At the r2SCAN meta-GGA level, NbY2O5 (space group P-1) shows a theoretical least direct gap of 1.14 eV.